DFT results

the (102) SrNi2Ge2 surface (I4/mmm) (no spin) was studied in r2SCAN, where its surface energy equals 1.0 J m-2. Within r²SCAN+rVV10, the (111) surface of Rb2MoO4 (Pnma) is found to have a surface energy of 0.4 J m-2. Within r2SCAN, the (001) surface of Ba3Ga2N4 (Pnna) is found to have a surface energy of 0.7 J m-2. the (11-26) Ca3Ag2Al7 surface (R-3m) was studied in r2SCAN, where its surface energy equals 1.0 J m-2. Within r2SCAN, the (11-21) LaPdCd surface (P-62m) is found to have a surface energy of 0.9 J m-2. the (110) TlPb3Se4 surface (Cmmm) was studied in r²SCAN+rVV10, where its surface energy equals 0.4 J m-2. The (110) surface of HgCd7Te8 (F-43m) was studied in r²SCAN+rVV10, where its surface energy equals 0.4 J m-2. Within r2SCAN, the (116) Y2NiAl4Ge2 surface (I4/mmm) (no spin) is found to have a surface energy of 1.2 J m-2. the (121) orthorhombic perovskite yttrium scandate surface was studied in r²SCAN+rVV10, where its surface energy equals 1.6 J m-2. the (116) TmFe2B2 surface (I4/mmm) was studied in r2SCAN, where its surface energy equals 2.4 J m-2. Within r2SCAN, the (001) CsAu3Si2 surface (Pmmn) is found to have a surface energy of 0.6 J m-2. Within r2SCAN, the (201) Hf2InGa2 surface (P4/mbm) is found to have a surface energy of 1.3 J m-2. Within r2SCAN, the (20-3) surface of Mg15CdTe8S8 (C2) is found to have a surface energy of 0.5 J m-2. the (0001) NaYbS2 surface (R-3m) was studied in r²SCAN+rVV10, where its surface energy equals 0.7 J m-2. Within r2SCAN, the (100) surface of La2Mn3ZnGe4 (P42/mcm) is found to have a surface energy of 1.3 J m-2. Within r²SCAN+rVV10, the (001) surface of Cu2GeTe2S (Cc) is found to have a surface energy of 0.4 J m-2. The (100) surface of LaAu2In3 (C2/m) was studied in r2SCAN, where its surface energy equals 0.7 J m-2. Within r2SCAN, the (103) La3BiO2 surface (I4/mmm) is found to have a surface energy of 0.7 J m-2. Within r2SCAN, the (210) surface of Ra2ZrS4 (Pnma) is found to have a surface energy of 0.4 J m-2. The (010) surface of Re2FeSi (Imm2) was studied in r2SCAN, where its surface energy equals 2.5 J m-2. the (331) zincblende cadmium telluride surface (F-43m) was studied in r²SCAN+rVV10 (remark: may be polar), where its surface energy equals 0.5 J m-2. Within r2SCAN, the (110) Ag26ZnF27 surface (Fm-3m) is found to have a surface energy of 0.5 J m-2. the (20-21) Ca4Mg3H14 surface (P-62m) was studied in r2SCAN, where its surface energy equals 0.7 J m-2. Within r2SCAN, the (112) Zr6ON2 surface (Pnnm) is found to have a surface energy of 1.9 J m-2.